Calculated properties

Sn3Si4C3 (P1), Ge substituting for C (site 3 of 3), 1 in 9 / r²SCAN / substitution energy -0.33 eV
NbZr$_4$HfN$_6$ (No. 156), O$_{N}$ defect (site 5 of 6), substituted fraction x = 1/18 / SevenNet-0 (machine-learned potential) / substitution energy -1.11 eV
ordered CaSn$_{0.5}$Ge$_{0.5}$Se$_2$ (No. 10), Li$_{Ge}$ defect, substituted fraction x = 1/4 / SG4 (remark: doubtful: it includes the strain energy of another functional's geometry) / substitution energy -1.46 eV
Ru$_2$MgGe$_2$ (No. 139), Os$_{Ru}$ defect, substituted fraction x = 1/10 / HSE (remark: doubtful: it includes the strain energy of another functional's geometry) / substitution energy 0.89 eV
La2Cu4Ge3As (P4mm), Si substituting for Ge (site 1 of 3), 1 in 9 / HSE / substitution energy -0.01 eV
PdRh$_2$ (No. 139), Ni$_{Rh}$ defect, substituted fraction x = 1/18 / HSE (remark: doubtful: the cells may be in different spin or electronic states, so their differences needn't come from the stated change) / substitution energy -2.87 eV
MoZr$_5$ (No. 123), Mn$_{Zr}$ defect (next to 4 Mo and 9 Zr), substituted fraction x = 1/20 / r²SCAN / substitution energy 0.21 eV
AuNbZr$_6$ (No. 12), Ga$_{Au}$ defect, substituted fraction x = 1/4 / PET-MAD-S 1.6 (machine-learned potential) / substitution energy -0.17 eV